Simulation summary

According to r2SCAN+rVV10, the etch step (*Si)(*SiH)SiBr2 + Br(g) → Si-Br-Si, with the radical bridging the two atoms whose bond has parted (Br• breaking the Si-Si chain bond; once the site has reacted with 1 HBr) on mono-H-terminated Si(110), one H per top-layer Si (simulation cell with a 1.25 nm² cross-section parallel to the surface) (remark: not checked against measurements; other bonds change too; without the halogen atom's spin-orbit coupling) has a ΔE from the separated reactants to the product of -1.43 eV. At the LC-ωPBE level, an O3≡Si• dangling bond near the SiO2/Si(001) interface (3.1 Å into the amorphous SiO2 from interface 1, total charge 0, reaction: Si• + HF → Si-F + H) (remark: one path at one site in one model; the products have a lower arrangement; not checked against measurements) shows a reverse barrier of 1.78 eV and a reaction energy (negative = exothermic) of -0.85 eV. According to r2SCAN ΔSCF on HSE06 geometries, an N atom (bonded to 1 N at 1.45 Å and 2 Si at 1.69 to 1.73 Å; 2.6 Å from the defect's centre; 5.2 Å into the amorphous Si3N4 from the interface) at interstitial O (charge 0; 2.9 Å into the amorphous Si3N4 from the interface) in a stack of SiO2 film on Si3N4 (remark: atoms' shifts narrowly missed their lab check; one small model of the interface; atoms move off their sites) has a N 1s core-level shift relative to the same atom in the defect-free structure of 1.27 eV. At the RPBE//rev-vdW-DF2 level, the elementary step H2* → 2 H* on the Al/Rh-terminated (110) surface of RhAl bearing 8.9 preadsorbed CH3 per nm² (1.01 nm² of surface per periodic cell) (remark: getting through the layer probably has a higher barrier) shows a transition-state energy relative to the adsorbed reactant of 0.39 eV, a reverse activation energy relative to the separately adsorbed products of 0.35 eV and a transition-state energy referenced to the vapour-phase reactant of 0.41 eV.